an optimally tuned hybrid with spin-orbit coupling gives MgHfF6 (Fm-3m) a calculated energy band gap of 13.35 eV.

r²SCAN+U gives LiV2OF7 (Imm2) (remark: the magnetic order is undecided) a maximum on-site magnetic moment of 0.78 μB, a saturation magnetic polarisation Js of 0.18 T and an energy gain of the FM state over the most stable alternative spin configuration of 0.0 meV per magnetic atom.